Calculated properties

1. fluorine-modified silicon (100) (starting surface: clean, p(2×2) asymmetric dimers, amount added: 8.5 atoms/nm²), recoil ejection of SiF2 from the surface, 5.12 eV of recoil energy imparted along the outward normal to the entire SiF₂ moiety, attached via 2 Si–Si bonds with its Si lying 1.49 Å beneath the topmost atom, 1.18 nm² simulation cell, 0 K, single run: r2SCAN molecular dynamics (remark: may be off, as the trajectory didn't conserve energy well) magnetic moment within the SiF2's atomic spheres (at 14.58 fs) 0.00 μB, magnetic moment within the SiF2's atomic spheres (at 29.42 fs) 0.00 μB, magnetic moment within the SiF2's atomic spheres (at 50.17 fs) 0.00 μB, magnetic moment within the SiF2's atomic spheres (at 262.66 fs) 0.00 μB, magnetic moment within the SiF2's atomic spheres (at 377.07 fs) 0.00 μB, magnetic moment within the SiF2's atomic spheres (at 465.34 fs) 0.00 μB
2. H-terminated Si₀.₅Ge₀.₅(100)-(2×1) (one H per dimer atom) after addition of 1.6 HF per nm², recoil ejection of SiF2 from the surface, kick along the outward normal to the group SiF2 as a whole, which has 1 Si-Si and 1 Si-Ge bonds to the surface and whose Si lies 1.45 Å below the highest atom, 1.22 nm² cell at 0 K, one trajectory after a recoil of 4.909 eV: r2SCAN molecular dynamics magnetic moment within the SiF2's atomic spheres (at 464.8 fs) 0.00 μB